First-principles data

Cs4O7Rb2Ti2 [P2_1/c], (1 0 -1) face by r2SCAN meta-GGA -> E_surf 0.31 J m-2
K4Cu3Zn4Ge3As13 [R3] by r2SCAN meta-GGA -> formation energy -0.27 eV per atom
HfOS [Pnma] by r²SCAN+rVV10 -> B0 113 GPa
BiLa2NO3TeTh2 [Pmm2] by HSE06 hybrid DFT -> volume 22.0 Å³ per atom